First-principles data

Crystal, Symmetry, System, Theory, Remark, Result
half-Heusler LuNiSb, "F4̄3m, no. 216", electrons in the conduction band, r2SCAN + spin-orbit coupling, "The undoped crystal's own electrons and holes change the coefficient by 10 μV/K or more up to 10¹⁸ per cm³ at 300 K, up to 10¹⁹ at 600 K and up to 10²⁰ at 900 K, and the second set's often at heavier doping and lower temperature too. Those values, of which some even have their sign reversed, hang on the gap, and on giving electrons and holes the same relaxation time. HSE06 gives these bands a gap of 0.31 eV", Seebeck coefficient S at T = 900 K and doping concentration 1e+18 cm⁻³ 30 μV K⁻¹; Seebeck coefficient S at T = 900 K and doping concentration 1e+19 cm⁻³ -11 μV K⁻¹; Seebeck coefficient S at T = 900 K and doping concentration 1e+20 cm⁻³ -237 μV K⁻¹; Seebeck coefficient S at T = 900 K and doping concentration 1e+21 cm⁻³ -143 μV K⁻¹
Nb₂PdSe₂S₄, "C2/m, no. 12", -, r2SCAN+rVV10, without LO-TO splitting, top zone-centre optical mode 379 cm-1
ScCrV₂O₆, "P1, no. 1", -, r2SCAN+U, -, specific heat at constant volume at 298 K 0.627 J g⁻¹ K⁻¹
antiperovskite Ho₃AlC, -, electrons in the conduction band, HSE06 hybrid DFT, -, Seebeck coefficient S at T = 300 K and doping concentration 1e+18 cm⁻³ -32 μV K⁻¹; Seebeck coefficient S at T = 300 K and doping concentration 1e+19 cm⁻³ -34 μV K⁻¹; Seebeck coefficient S at T = 300 K and doping concentration 1e+20 cm⁻³ -41 μV K⁻¹; Seebeck coefficient S at T = 300 K and doping concentration 1e+21 cm⁻³ -26 μV K⁻¹
Y₄PdGa₁₂, "Im3̄m, no. 229", -, r2SCAN meta-GGA, -, "unscreened plasma frequency 3.6 eV; vF,rms 0.65 ×10⁶ m/s; DOS at EF summed over both spin channels 0.22 per eV per atom; electron–phonon coupling constant λ 0.31; λtr 0.30; median phonon energy weighted by α_tr²F(ω)/ω 16 meV"
Y₂TeS₂, "Immm, no. 71", -, r2SCAN+rVV10, without LO-TO splitting, top zone-centre optical mode 314 cm-1
BeSiSb₂, "I4̄2d, no. 122", 600 K, r2SCAN+rVV10, -, median mean free path of heat-carrying phonons 140 nm; median speed of heat-carrying phonons 2.5 km/s; median lifetime of heat-carrying phonons 54 ps
Au₂SiS₃, "Cmc2₁, no. 36", -, r2SCAN+rVV10, has imaginary modes; without LO-TO splitting, top zone-centre optical mode 543 cm-1
sulvanite Cu₃NbTe₄, -, electrons in the conduction band, HSE06 + spin-orbit coupling, -, Seebeck coefficient S at T = 900 K and doping concentration 1e+18 cm⁻³ -739 μV K⁻¹; Seebeck coefficient S at T = 900 K and doping concentration 1e+19 cm⁻³ -544 μV K⁻¹; Seebeck coefficient S at T = 900 K and doping concentration 1e+20 cm⁻³ -347 μV K⁻¹; Seebeck coefficient S at T = 900 K and doping concentration 1e+21 cm⁻³ -161 μV K⁻¹
SrMgO₂, "Pnma, no. 62", electrons in the conduction band, HSE06 + spin-orbit coupling, -, Seebeck coefficient S at T = 600 K and doping concentration 1e+18 cm⁻³ -457 μV K⁻¹; Seebeck coefficient S at T = 600 K and doping concentration 1e+19 cm⁻³ -263 μV K⁻¹; Seebeck coefficient S at T = 600 K and doping concentration 1e+20 cm⁻³ -100 μV K⁻¹
KVOF₄, "P2₁/c, no. 14", -, r2SCAN meta-GGA, -, per-axis rms displacement of K atoms from equilibrium at 298 K 0.169 Å; per-axis rms displacement of V atoms from equilibrium at 298 K 0.132 Å; per-axis rms displacement of O atoms from equilibrium at 298 K 0.178 Å; per-axis rms displacement of F atoms from equilibrium at 298 K 0.166 Å
SrIr₂B₂, "Fddd, no. 70", -, r2SCAN + spin-orbit coupling, "The undoped crystal's own electrons and holes change the coefficient by 10 μV/K or more up to 10²¹ per cm³ at 300 K, up to 10²¹ at 600 K and up to 10²¹ at 900 K, and the second set's often at heavier doping and lower temperature too. Those values hang on the overlap, and on giving electrons and holes the same relaxation time. r2SCAN can close a real gap. HSE06 gives these bands no gap", ratio of c-axis electrical conductivity to relaxation time at 300 K without doping 60 ×10¹⁸ per Ω m s; ratio of c-axis electrical conductivity to relaxation time at 600 K without doping 66 ×10¹⁸ per Ω m s; ratio of c-axis electrical conductivity to relaxation time at 900 K without doping 74 ×10¹⁸ per Ω m s
La₃CoO₆, "Cmc2₁, no. 36", 600 K, r2SCAN+U, -, wavenumber below which vibrational modes carry 50% of the heat current 45 cm-1; wavenumber below which vibrational modes carry 90% of the heat current 167 cm-1
BaCu4TiO(PO4)4, P4212, -, r2SCAN meta-GGA, -, shortest P–O bond length 1.53 Å; shortest Ti–O bond length 1.70 Å; shortest Cu–O bond length 1.91 Å; shortest Ba–O bond length 2.75 Å
BaMg₂S₃, "Immm, no. 71", 300 K, r2SCAN meta-GGA, -, lattice heat conductivity 3.4 W/mK; isotopically pure κph 3.4 W/mK; lattice thermal conductivity of a polycrystal with 100 nm grains 2.4 W/mK; lattice contribution to the thermal diffusivity 2.1 mm²/s; volumetric heat capacity at constant volume 1.64 MJ/(m³ K); heat-capacity-weighted phonon–phonon linewidth in per cent of frequency 2.9
In₂VTe₄, "P3̄m1, no. 164", -, r2SCAN+rVV10, -, volume per atom 33.0 Å³/atom
BaSr₃Bi₂O, "I4mm, no. 107", -, r2SCAN + spin-orbit coupling, "The undoped crystal's own electrons and holes change the coefficient by 10 μV/K or more up to 10¹⁹ per cm³ at 900 K, and the second set's often at heavier doping and lower temperature too. Those values hang on the gap, and on giving electrons and holes the same relaxation time. r2SCAN usually makes a gap too narrow. HSE06 gives these bands a gap of 0.68 eV", undoped conductivity σ along lattice vector a divided by scattering time τ at 300 K 4.7e-05 ×10¹⁸ per Ω m s; undoped conductivity σ along lattice vector a divided by scattering time τ at 600 K 0.025 ×10¹⁸ per Ω m s; undoped conductivity σ along lattice vector a divided by scattering time τ at 900 K 0.24 ×10¹⁸ per Ω m s; ratio of c-axis electrical conductivity to relaxation time at 300 K without doping 3.9e-06 ×10¹⁸ per Ω m s; ratio of c-axis electrical conductivity to relaxation time at 600 K without doping 0.0021 ×10¹⁸ per Ω m s; ratio of c-axis electrical conductivity to relaxation time at 900 K without doping 0.022 ×10¹⁸ per Ω m s
Y3Mg2TiS8, R-3m, at 300 K, r2SCAN meta-GGA, -, median mean free path of heat-carrying phonons 120 nm; median speed of heat-carrying phonons 2.8 km/s; median lifetime of heat-carrying phonons 34 ps
SrCu₂F₈, "C2/m, no. 12", -, r2SCAN and r2SCAN+rVV10, -, high-frequency relative permittivity 2.64; ionic dielectric constant 3.25; refractive index n 1.63; double refraction 0.271; R (below Eg) 0.057; electronic polarizability 12.7 Å³ per formula unit
Ba₃YInS₆, "R3̄c, no. 167", -, r2SCAN+rVV10, -, per-axis rms displacement of Ba atoms from equilibrium at 298 K 0.098 Å; per-axis rms displacement of Y atoms from equilibrium at 298 K 0.087 Å; per-axis rms displacement of In atoms from equilibrium at 298 K 0.087 Å; per-axis rms displacement of S atoms from equilibrium at 298 K 0.097 Å
Mg₅TeSe₄, "I4̄m2, no. 119", -, r2SCAN+rVV10, -, dν/dP of the highest-wavenumber mode 6.7 cm-1/GPa; Grüneisen parameter of the highest-frequency mode 0.98; lowest mode Grüneisen constant from 50 cm-1 upwards -1.3; K 48 GPa
Sr₂PtScO₆, "C2/m, no. 12", -, r2SCAN meta-GGA, -, formation energy per atom -2.52 eV per atom
FeSi-type PdAl, -, -, r2SCAN meta-GGA, -, avg. on-site spring constant k of Pd 140 N/m; avg. on-site spring constant k of Al 124 N/m
YAl₃N₄, "Cm, no. 8", -, r2SCAN meta-GGA, -, Frohlich mass (hole) 4.3 mₑ; electron Fröhlich mass 0.29 mₑ